Crystal, Space group, Functional, Remark, Result, experiment
Co₈Ni₃Cu₃, "P4/mmm, No. 123", r²SCAN, -, crystal density 9.14 g/cm3; energy relative to competing phases 28 meV per atom; E_coh 4.52 eV/atom; D(EF) 0.67 per eV per atom, -
Sc₆Be₁₆Si₇, "Fm3̄m, No. 225", r²SCAN, -, mean atomic volume 12.0 Å3/atom, -
La2Rh15In2, R-3m, r²SCAN, -, crystal density 10.83 g/cm3; energy relative to competing phases 86 meV per atom; E_coh 5.22 eV/atom; D(EF) 1.21 per eV per atom, -
EuAuAs, "P6₃/mmc, No. 194", r²SCAN, -, crystal density 9.92 g/cm3; energy relative to competing phases -126 meV per atom; E_coh 3.88 eV/atom; D(EF) 0.14 per eV per atom, -
Fe₃VO₆, "Pna2₁, No. 33", r2SCAN+U, -, mean atomic volume 10.7 Å3/atom, -
NaAcRe2O6, Pmma, r²SCAN, -, max. atomic moment 1.06 μ_B; magnetization 0.00 T; ferromagnetic stabilization energy relative to the lowest competing magnetic order -394 meV per magnetic atom, -
K₂Pt₃Ge, "Cmcm, No. 63", r²SCAN, -, mean atomic volume 19.6 Å3/atom, -
MnS₂, "Pnnm, No. 58", r2SCAN+rVV10, -, crystal density 3.56 g/cm3; energy relative to competing phases 91 meV per atom; E_coh 3.91 eV/atom; D(EF) 0.03 per eV per atom, "MnS2 (hauerite, Pa-3): density 3.46 g/cm³ (from specific gravity)"
BaPtPbF, P4/nmm, r²SCAN, -, bulk modulus 44 GPa, -
Ba₃P₁₄, "C2, No. 5", HSE, -, calculated direct band gap 2.20 eV, -
MnRhPtZn, P4mm, GGA-PBEsol, -, max. atomic moment 3.46 μ_B; magnetization 0.00 T; unsigned degree of spin polarisation at EF 0.0 %; ferromagnetic stabilization energy relative to the lowest competing magnetic order -76 meV per magnetic atom, -
TlPrAg₂Te₃, "R3m, No. 160", r2SCAN+rVV10, -, crystal density 7.19 g/cm3; energy relative to competing phases 49 meV per atom, -
Ni3Bi2S2, Pmma, r²SCAN, -, crystal density 8.38 g/cm3; energy relative to competing phases 38 meV per atom; E_coh 3.77 eV/atom; D(EF) 0.50 per eV per atom, "Ni3Bi2S2 (parkerite, Pmc21): density 8.4 g/cm³"
BaLaBiMnO6, P-1, r2SCAN+U, -, crystal density 7.45 g/cm3, -
U₂Pt₂Sn, "P4₂/mnm, No. 136", r²SCAN, the magnetic order is undecided, max. atomic moment 2.17 μ_B; magnetization 0.01 T; unsigned degree of spin polarisation at EF 24 %; ferromagnetic stabilization energy relative to the lowest competing magnetic order -7 meV per magnetic atom, -
Na₂CuFe₃O₈, "C2/m, No. 12", r²SCAN, the magnetic order is undecided, magnetic moment per atom 0.00 μB per atom, -
CdXe₂Br₂, "R3̄m, No. 166", HSE, -, calculated bandgap energy 4.49 eV, -
spinel Yb₂MnSe₄, -, r²SCAN, -, formation energy -1.58 eV/atom, -
RbGeIO6, P312, HSE, -, bulk modulus calculated with the HSE06 hybrid functional 62 GPa; G_HSE06 30 GPa; Young's modulus calculated with HSE06 78 GPa, -
PTeCl, "P6₃mc, No. 186", HSE, -, calculated bandgap energy 1.52 eV, -
Y2ThO4F2, P-3m1, r²SCAN, -, mean atomic volume 13.7 Å3/atom, -
SrNi4Sn2, I4/mcm, r2SCAN+rVV10, -, mean atomic volume 16.7 Å3/atom, -
Cs₃Al₂F₉, "R3m, No. 160", r²SCAN, -, crystal density 4.06 g/cm3; energy relative to competing phases 0 meV per atom; E_coh 4.80 eV/atom, -
Cs₂PdPb₅, "I4/mcm, No. 140", r2SCAN+rVV10, -, mean atomic volume 40.5 Å3/atom, -
Fe(OH)₂F, "Cc, No. 9", r2SCAN+U, -, max. atomic moment 4.02 μ_B; magnetization 0.00 T; ferromagnetic stabilization energy relative to the lowest competing magnetic order -138 meV per magnetic atom, -
ordered Bi₂Se₁.₅S₁.₅, "P2₁/m, No. 11", HSE, -, calculated bandgap energy 1.67 eV, -
cubic Laves phase YCo₂, -, GGA-PBE, -, formation energy -0.19 eV/atom, -
BeFe₂O₄, "Pnma, No. 62", r2SCAN+U, -, bulk modulus 205 GPa, -
Tl3AlF6, R-3, r2SCAN+rVV10, -, crystal density 7.48 g/cm3; energy relative to competing phases -15 meV per atom; E_coh 4.36 eV/atom, -
Y₂Cr₃O₁₂, "R3, No. 146", r2SCAN+U, -, crystal density 3.16 g/cm3, -
Fe₅CrO₈, "C2/m, No. 12", r2SCAN+U, -, mean atomic volume 10.7 Å3/atom, -
CuZnAs, "P4/nmm, No. 129", GGA-PBE, -, crystal density 7.06 g/cm3; energy relative to competing phases 90 meV per atom; E_coh 2.56 eV/atom; D(EF) 0.316 per eV per atom, -